## Al3Ga3N4As2 (P3m1), +1.6% biaxial strain in the (0001) plane
DFT-PBEsol results
volume: 14.5 Å³/atom